crystal & symmetry & system & theory & remark & result & measured \\
\hline
NiVO(AsO4) & Pnma, orthorhombic & - & r2SCAN+U & - & volume 11.6 A^3/atom & - \\
CuMgO2 & C2/m, monoclinic & - & r²SCAN & - & theoretical VBM–CBM gap 1.38 eV & - \\
pyrite ReN2 & - & - & r²SCAN & - & formation enthalpy 0.59 eV per atom & - \\
HfTi2N4 & Pnma & - & r²SCAN & - & density ρ 7.66 g/cm^3; formation energy ΔE_cp relative to the most competing phases 76 meV/atom; cohesive energy per atom 6.67 eV per atom & - \\
Cu2Se & C2/m, monoclinic & - & r2SCAN+rVV10 & - & magnetic moment 0.00 μB per atom & - \\
Cu7O3 & P2/m & - & r²SCAN & - & magnetic moment 0.00 μB per atom & - \\
La5YGe4 & Cc, monoclinic & - & r²SCAN & the magnetic order is undecided & magnetic moment 0.07 μB per atom & - \\
Y3Hf5Si5 & P4/mbm, tetragonal & - & r²SCAN & - & magnetic moment 0.00 μB per atom & - \\
Nb2SiO5 & P-1, triclinic & - & r2SCAN+rVV10 & - & formation enthalpy -2.78 eV per atom & - \\
Pb2TiO4 & P42/mbc & - & HSE06 & - & theoretical VBM–CBM gap 2.54 eV & - \\
Ni11Sb & P-3m1, trigonal & - & r²SCAN & - & formation enthalpy 0.01 eV per atom & - \\
MgHf2Ta2C2 & I4/mmm & - & r²SCAN & - & volume 15.6 A^3/atom & - \\
MoTeSe & Cm, monoclinic & - & r2SCAN+rVV10 & - & incompressibility 43 GPa & - \\
Mn2VTe5 & C2, monoclinic & - & r2SCAN+rVV10 & - & formation enthalpy -0.38 eV per atom & - \\
InAl3O6 & R32, rhombohedral & - & r²SCAN & - & volume 9.6 A^3/atom & - \\
Li4Be3O5 & C2, monoclinic & - & r²SCAN & - & elastic shear modulus 87 GPa; Young's modulus 212 GPa & - \\
Mn3Co4Al & Im-3m, cubic & (211) surface & r²SCAN & - & γ_surf 2.67 J m-2 & - \\
CuNiMoO5 & C2/c, monoclinic & - & r²SCAN & - & maximum on-site magnetic moment 1.58 μ_B; magnetisation μ_0M 0.00 T & - \\
CuGa2O4 & Pmma, orthorhombic & - & r2SCAN+U & - & density ρ 6.14 g/cm^3; formation energy ΔE_cp relative to the most competing phases 32 meV/atom & CuGa2O4 (spinel, Fd-3m): density 6.17 g/cm³ (X-ray density) \\
Mg3Fe4Pd6ZnAl6 & Pmmm, orthorhombic & (001) surface & r²SCAN & - & workfunction 4.02 eV & - \\
Ge3N4 & I-42m, tetragonal & - & r²SCAN & - & theoretical VBM–CBM gap 2.35 eV & - \\
W2RuSi3 & P2_1, monoclinic & - & r²SCAN & - & formation energy ΔE_cp relative to the most competing phases 64 meV/atom; electronic DOS g(E_F) 0.42 per eV per atom & - \\
FeTcO3 & Cc & - & r2SCAN+U & - & formation enthalpy -1.62 eV per atom & - \\
CuCd2AuS4 & Cmmm, orthorhombic & - & r2SCANh & - & formation enthalpy -0.42 eV per atom & - \\
Ga5BiP4 & Pmn21 & - & r2SCAN+rVV10 & - & density ρ 5.28 g/cm^3; formation energy ΔE_cp relative to the most competing phases 31 meV/atom; cohesive energy per atom 3.57 eV per atom; electronic DOS g(E_F) 0.08 per eV per atom & - \\
In3AsS6 & P21/m & - & r2SCAN+rVV10 & - & density ρ 4.59 g/cm^3; cohesive energy per atom 3.55 eV per atom & - \\
GeS2 & Cmcm & (001) surface & r²SCAN & perhaps lowered by a distortion & γ_surf 0.06 J m-2 & - \\
Sc6MnNi & P21/m & - & r²SCAN & - & formation enthalpy -0.10 eV per atom & - \\
NaBaBO3 & C2/m & - & HSE06 & - & theoretical VBM–CBM gap 5.53 eV & - \\
Co3Tl4In3 & Im-3m, cubic & - & r²SCAN & - & formation enthalpy 0.23 eV per atom & - \\
Mn7Fe16O32 & P-1, triclinic & - & r2SCAN+U & - & density ρ 4.86 g/cm^3; formation energy ΔE_cp relative to the most competing phases 51 meV/atom & - \\
Ca2La3Ge5 & P63/mmc & - & r²SCAN & - & formation enthalpy -0.70 eV per atom & - \\